compound & space group & method & DOS at EF with SOC [per eV per atom] \\
\hline
monoclinic Ba5GaI5 & C2/m & r2SCAN+rVV10 & 0.21 \\
Sc4CuAgAu2 & R-3m & r2SCAN & 0.58 \\